formula, space group, case, theory, remark, result
Cu4Ni2Pt, No. 2, -, r2SCAN+rVV10, doubtful: it includes the strain energy of another functional's geometry, enthalpy of formation 0.0 eV/atom
CCoLa, No. 131, "Gd-for-La substitution (Gd(La)), 1/8 substitution", LDA+U, -, electronic density of states near the Fermi level (within about 0.4 eV) 0.711 states/eV per atom; spin polarisation near the Fermi level 0.60 %; total magnetic moment per cell 7.066 Bohr magnetons; maximum local spin moment 6.904 Bohr magnetons
Al8B18Zr, No. 15, intermediate pair configuration, HSE12+SOC, -, electronic density of states near the Fermi level (within about 0.4 eV) 0.110 states/eV per atom
MgPdTi, No. 129, "Nb-for-Ti substitution (Nb(Ti)), 1/8 substitution", r2SCAN+D3(BJ), -, electronic density of states near the Fermi level (within about 0.4 eV) 0.501 states/eV per atom